When the gas-phase dissociative electron attachment e⁻ + ZrF4(PH3) → ZrF3(PH3)⁻ + F is calculated with r2SCAN-D4//ωB97X-D3(BJ) (remark: not checked against measurements; a ground state's spin is unsure), the 0 K thermochemical limit for the reaction is 6.08 eV. When an isolated Rh adatom on two pseudomorphic Co layers grown on Rh(111) is calculated with PBEsol (remark: it's partly embedded in the top layer; the added element's arrangement is assumed), the nearest-neighbour distance to Co at the preferred adsorption site is 2.30 angstrom, the vertical distance above the outermost atom of the clean surface, at the minimum-energy site is 0.92 angstrom, the Bader charge at the most stable site is -0.35 e and the magnitude of the Hirshfeld atomic spin population N↑ − N↓ of the adatom at the minimum-energy site is 0.94 μB. When the band of the bend of OH bonded to Si (mixed with the Si-O stretch of OH bonded to Si; the 2nd highest in wavenumber of 3 such; 4 modes per cell) at the reacting site after the step Hf-O-H* + ZrCl4 → Hf-O-ZrCl3* + HCl (earlier: HfCl4 binds at O-H and loses Cl as HCl, then H2O replaces the grafted group's Cl with OH, releasing HCl (three times)) on α-cristobalite SiO₂(101) slab bearing 4.9 single silanols (≡Si-OH) per square nanometer of surface (cell area 1.6 nm²) is calculated with PBEsol (remark: such values missed their lab check in r2SCAN+rVV10; the product may have lower forms), the intensity-weighted harmonic frequency ΣI_iω_i/ΣI_i is 931 1/cm. We ran r2SCAN+rVV10 on polar o-ZrO₂ (Pca21) with 12.5% Y on the cation sublattice in adjacent-site clusters and 3.12% compensating vacancies on the O sublattice (mechanically free, Zr₂₈Y₄O₆₂ cell, homogeneous polarization reversal along the pathway through the tetragonal polymorph) (remark: not checked against measurements; the polar phase is strongly distorted; the reversed state isn't stable) and found that its energy barrier to the tetragonal phase is 11.6 meV per formula unit. We ran r2SCAN + Boltzmann transport with a constant mean free path on Hf₄Al₃ (P6/mmm, #191) (r2SCAN-relaxed structure) (remark: not checked against measurements) and found that its three-axis-averaged transverse orbital Δρ/ρ(0) at Bℓ = 100 T nm (ℓ the mean free path) is 2.3 %, its three-axis-averaged transverse orbital Δρ/ρ(0) at Bℓ = 1000 T nm (ℓ the mean free path) is 50 %, its longitudinal orbital MR (three-axis average, field × mean free path = 100 T nm) is 0.61 % and its longitudinal orbital MR (three-axis average, field × mean free path = 1000 T nm) is 19 %. We ran transition-state theory on optB88-vdW//r2SCAN+rVV10 on HfCl4 adsorbed on a full inhibitor layer of butylphosphonic acid (bound by BuPO3H2 + OH* → PC4H10O3* + H2O; 5.6 per nm²), less one molecule per cell, on Cu₂O(100) with 5.6 bridging OH/nm² (model of native copper oxide) (1.43 nm² supercell) (remark: not checked against measurements; the adsorbed precursor has a lower state, perhaps behind a barrier; the reference layer relaxed to a lower form; with estimated vibrations) and found that its Arrhenius Ea for molecular desorption at 250 °C is 0.58 eV, its lg(k_des/s⁻¹), molecular desorption, T = 150 °C is 9.6, its lg(k_des/s⁻¹), molecular desorption, T = 250 °C is 10.9 and its lg(k_des/s⁻¹), molecular desorption, T = 350 °C is 11.8. When a C-for-Ba substitution (CBa) in tetragonal perovskite BaTiO₃ is calculated with HSE06 (remark: the perfect host is probably unstable at 0 K; the host's gap is unsure), the (2+/0) defect level above the top of the valence band is 3.29 eV and the (2+/0) defect level below the bottom of the conduction band is 0.07 eV. When the gas-phase reaction Ti(N(CH3)2)4 + cyclo[CH2SiH2CH2SiH2] → Ti(CH2SiH2CH2SiH2N(CH3)2)(N(CH3)2)3 (second reactant: a molecular model of a carbosilane ring of two Si; surface modeled: a low-k organosilicate) is calculated with ωB97X-D3(BJ), the ΔrS(298 K, 1 bar) is -175.3 J/(mol K) and the vibrational zero-point term in ΔrH is 8.4 kJ/mol.